## L10 VIr, substitutional Pd on the vanadium site (Pd_V), 1 out of 16
PBEsol results
spin polarisation near the Fermi level: -1.10 %
net spin magnetisation per cell: 1.564 Bohr magnetons
highest spin moment of any atom: 0.554 Bohr magnetons